## Na4Mo3As3H (P63/m)
r2SCAN+rVV10 results
ρ$_{calc}$: 4.70 g/cm3
E$_{hull}$ (compound itself excluded from the hull): 60 meV/atom
cohesive energy (E$_{coh}$): 3.42 eV atom⁻¹